{"formula": "dipotassium oxide", "sg": "#227", "xc": "DD-RSH-CAM", "calculated energy band gap [eV]": 2.31}
{"formula": "LaAl2PBr6", "sg": "P2/c", "xc": "r2SCAN+rVV10", "calculated energy band gap [eV]": 2.93}
{"formula": "MnAg6O2", "sg": "P-3m1", "xc": "r2SCAN+rVV10", "calculated energy band gap [eV]": 0.00}
{"formula": "Cu2TiSeO6", "sg": "#182", "xc": "r2SCAN+rVV10", "calculated energy band gap [eV]": 0.00}
{"formula": "ZrTi2Ni3As (zirconium titanium nickel arsenide)", "sg": "#59", "xc": "r2SCAN", "calculated energy band gap [eV]": 0.00}
{"formula": "MgNb2O4 (magnesium niobium oxide)", "sg": "#58", "xc": "HSE06", "calculated energy band gap [eV]": 2.17}
{"formula": "TiNbCrMnNi", "sg": "#99", "xc": "r2SCAN", "calculated energy band gap [eV]": 0.00}
{"formula": "Sn2SiS4", "sg": "#2", "case": "without spin polarization", "xc": "r2SCAN+rVV10", "calculated energy band gap [eV]": 2.04, "experiment": "Sn2SiS4 (monoclinic, P21/c): band gap = 2.0 eV"}
{"formula": "CaFe8In4V2O24", "sg": "#164", "xc": "r2SCANh", "calculated energy band gap [eV]": 2.62}
{"formula": "CuSi2N3", "sg": "#44", "xc": "HSE06", "calculated energy band gap [eV]": 3.10}
{"formula": "lithia", "sg": "#62", "xc": "r2SCAN", "calculated energy band gap [eV]": 6.58, "experiment": "Li2O (Fm-3m): band gap = 8.0 eV (single crystal)"}
{"formula": "cesium auride", "sg": "#218", "xc": "r2SCAN", "calculated energy band gap [eV]": 1.60, "experiment": "CsAu (Pm-3m): optical gap = 2.5 eV (strong excitonic absorption threshold, weaker absorption at lower energies, optical absorption)"}